Simulation summary

[r2SCAN+rVV10] TaTlBr8 (space group P-1) (remark: without LO-TO splitting): highest optical phonon frequency at Γ = 250 cm⁻¹
[r2SCAN+rVV10] Ca2Li3Cl7 (space group P-1) (remark: without LO-TO splitting): highest optical phonon frequency at Γ = 337 cm⁻¹
[r2SCAN+rVV10] Cd2CuCsTe3 (space group Ama2) (remark: without LO-TO splitting): highest optical phonon frequency at Γ = 190 cm⁻¹
[r2SCAN+D4] lithium tetrachloroiodate (space group P-1) (remark: without LO-TO splitting): highest optical phonon frequency at Γ = 357 cm⁻¹
[r2SCAN+rVV10] delta-potassium hexafluoroaluminate (remark: without LO-TO splitting): highest optical phonon frequency at Γ = 608 cm⁻¹
[r2SCAN+rVV10] TaC2O4 (space group Fmmm) (remark: without LO-TO splitting): highest optical phonon frequency at Γ = 1847 cm⁻¹
[r2SCAN+rVV10] Rb2TeI2Cl4 (space group C2/m) (remark: without LO-TO splitting): highest optical phonon frequency at Γ = 267 cm⁻¹
[r2SCAN] RbGaO2 (space group I-42d) (remark: without LO-TO splitting): highest optical phonon frequency at Γ = 797 cm⁻¹
[r2SCAN] LaScN2 (space group R-3m) (remark: without LO-TO splitting): highest optical phonon frequency at Γ = 554 cm⁻¹
[r2SCAN+rVV10] boron oxide (space group C2) (remark: without LO-TO splitting): highest optical phonon frequency at Γ = 1522 cm⁻¹
[r2SCAN+rVV10] ZrBa2Se4 (space group P4_2/ncm) (remark: without LO-TO splitting): highest optical phonon frequency at Γ = 270 cm⁻¹
[r2SCAN+rVV10] AuRb2P (space group Cmcm) (remark: without LO-TO splitting): highest optical phonon frequency at Γ = 313 cm⁻¹
[r2SCAN+rVV10] Al3Li2NaF12 (space group C2/c) (remark: without LO-TO splitting): highest optical phonon frequency at Γ = 770 cm⁻¹
[r2SCAN+rVV10] Rb2AuAs (space group Cmcm) (remark: without LO-TO splitting): highest optical phonon frequency at Γ = 209 cm⁻¹
[r2SCAN+rVV10] CaSbS2I (space group C2/m) (remark: without LO-TO splitting): highest optical phonon frequency at Γ = 325 cm⁻¹
[r2SCAN+rVV10] AgK3Br4 (space group R3m) (remark: without LO-TO splitting): highest optical phonon frequency at Γ = 148 cm⁻¹
[r2SCAN+D4] VTaHgO6 (space group Cm) (remark: without LO-TO splitting): highest optical phonon frequency at Γ = 929 cm⁻¹
[r2SCAN] TaKSe2 (space group P6_3/mmc) (remark: without LO-TO splitting): highest optical phonon frequency at Γ = 263 cm⁻¹
[r2SCAN+rVV10] Pb2SiSe4 (space group Pnma) (remark: without LO-TO splitting): highest optical phonon frequency at Γ = 453 cm⁻¹
[r2SCAN+rVV10] RbPdPS4 (space group I4/mcm) (remark: without LO-TO splitting): highest optical phonon frequency at Γ = 588 cm⁻¹
[r2SCAN] defect chalcopyrite Al2HgSe4 (space group I-4) (remark: without LO-TO splitting): highest optical phonon frequency at Γ = 374 cm⁻¹
[r2SCAN] Li3InP2 (space group I-42d) (remark: without LO-TO splitting): highest optical phonon frequency at Γ = 417 cm⁻¹
[PBEsol] Na3SbSeS3 (space group R3m) (remark: without LO-TO splitting): highest optical phonon frequency at Γ = 367 cm⁻¹
[r2SCAN+rVV10] ScHgKS3 (space group P2_1/m) (remark: without LO-TO splitting): highest optical phonon frequency at Γ = 379 cm⁻¹
[r2SCAN] TlGeCl3 (space group R3c) (remark: without LO-TO splitting): highest optical phonon frequency at Γ = 309 cm⁻¹
[r2SCAN+rVV10] tetragonal thallium indium diselenide (remark: without LO-TO splitting): highest optical phonon frequency at Γ = 235 cm⁻¹
[r2SCAN] KSnF3 (space group R3c) (remark: without LO-TO splitting): highest optical phonon frequency at Γ = 467 cm⁻¹
[r2SCAN+rVV10] barium tetrafluoroborate (space group I4/m) (remark: without LO-TO splitting): highest optical phonon frequency at Γ = 1061 cm⁻¹
[r2SCAN] Li7TaO6 (space group R3) (remark: without LO-TO splitting): highest optical phonon frequency at Γ = 757 cm⁻¹
[r2SCAN] SnTiO4 (space group I-4m2) (remark: without LO-TO splitting): highest optical phonon frequency at Γ = 780 cm⁻¹
[r2SCAN] Na2SrTa2O7 (space group I4/mmm) (remark: without LO-TO splitting): highest optical phonon frequency at Γ = 809 cm⁻¹
[r2SCAN] Hf2SmKO6 (space group Pmn2_1) (remark: without LO-TO splitting): highest optical phonon frequency at Γ = 797 cm⁻¹